Crystal  System  Functional  Greatest force pulling the In back [eV/Å]  Rise of the In at the greatest force [Å]  Angle of its flight from the normal (as the In comes clear) [degrees]  Kinetic energy of its lateral motion (as the In comes clear) [eV]  Kinetic energy of the slab (as the In comes clear) [eV]  Largest displacement in the slab (as the In comes clear) [Å]
bare bixbyite In2O3(111)  recoil ejection of In from the surface, kick along the outward normal to the In atom, which has 5 In-O bonds to the surface and lies 0.87 Å below the highest atom, 1.78 nm² cell at 0 K, one trajectory after a recoil of 15.89 eV  r2SCAN molecular dynamics  4.98  1.85  6  0.03  1.90  2.66